First-principles data

Formula; Space group; System; Theory; Density of states within about 0.4 eV of the Fermi level [states/eV per atom]
Zr2Sc16As6P9S3; P1; far configuration; DFT-r2SCAN; 0.266
Y4Ag2InGa; R-3m; -; r²SCAN+SOC; 0.646